Calculated properties

crystal	space group	case	method	remark	result
HfTi2O5	P21/c	-	HSE06	-	calculated least direct gap 1.30 eV; density 6.83 g/cm³
AuGe2BO6	P-1	-	r2SCAN	-	density 6.68 g/cm³; energy above competing phases 67 meV/atom; cohesive energy 5.11 eV/atom
ZrSi2N4	R-3m	-	r2SCAN	-	formation energy -1.2 eV per atom
NaV4O8	Cm	-	r2SCAN+U	-	largest atomic moment 1.37 μB; magnetisation 0.40 T; lead of parallel spins over the best other order 4 meV per magnetic atom
NiGa2ZrN4	Cm	-	r2SCAN	the magnetic order is undecided	largest atomic moment 1.47 μB; magnetisation 0.25 T; size of the spin polarisation at Fermi level 100 %; lead of parallel spins over the best other order 0.0 meV per magnetic atom
HfFeCo2	P4/mmm	-	r2SCAN	-	bulk modulus 160 GPa
hexagonal Ge2Sb2Te5	P-3m1	-	vdW-DF3-opt2	-	magnetic moment 0.0 μB per atom
YMo4N5	P4/mmm	-	r2SCAN	-	formation energy -0.8 eV per atom
Cr2PoTe2	P-1	-	r2SCAN	-	density 7.10 g/cm³; cohesive energy 3.11 eV/atom; states at Fermi level 0.252 per eV per atom
Hf5B2	P-6m2	-	r2SCAN	-	volume 17 Å³ per atom
Ca8As5S	I-4	-	r2SCAN+rVV10	-	volume 25 Å³ per atom
Ti5Ta4N7	R-3m	-	r2SCAN	-	volume 11 Å³ per atom
Y2MnCo2Si5	C2/c	-	r2SCAN	-	density 5.48 g/cm³; energy above competing phases -3 meV/atom; cohesive energy 5.10 eV/atom; states at Fermi level 0.31 per eV per atom
Ti2Cr2GaC3	P6_3/mmc	j: 0.55, double counting: fixed, bands: pbesol, kelvin: 600	PBEsol+DMFT at 600 K with J = 0.55 eV and a fixed double counting	-	magnetic ions' share of the states at the poorer edge of the gap by DMFT, taken as 0 if there is no gap or a wide band sets it 0.00 %
Be3Al2C3	R-3m	-	r2SCAN	-	bulk modulus 185 GPa
RuVO5	Pnma	-	r2SCAN+rVV10	-	density 4.21 g/cm³; cohesive energy 5.44 eV/atom